Calculated properties

Compound & Space group & Case & Theory & Remark & Average DOS within approximately ±0.2 eV of the Fermi level [states/eV per atom] \\
\hline
Nb$_5$VW$_4$ & P4/mmm, tetragonal & (101) slab, 12.5 Å thin film & vdW-DF3-opt1 & - & 1.027 \\
Sr$_2$Pd & I4/mcm, tetragonal & - & HSE & - & 0.424 \\
Sc$_5$Sb$_4$S & I4/mmm, tetragonal & (100) slab, 8.1 Å thin film & r²SCAN & - & 0.413 \\
CaMgAg$_5$ & I-4m2, tetragonal & (100) slab, 3.5 Å thin film & MGGAC & doubtful & 0.306 \\
LaPd$_4$Sn$_2$ & P4$_2$/mnm, tetragonal & (100) slab, 4.0 Å thin film & HSE & - & 0.591 \\
SrCuPtGe$_2$ & I-4m2, tetragonal & (100) slab, 10.7 Å thin film & GGA-PBEsol & doubtful & 0.468 \\
Ni8Sn2Sb & Immm & (001) surface, 5.5 Å film & r2SCAN+rVV10 & - & 0.782 \\
Au$_2$Pd$_3$Sn$_2$ & C2/m, monoclinic & - & r2SCAN+SOC & - & 0.301 \\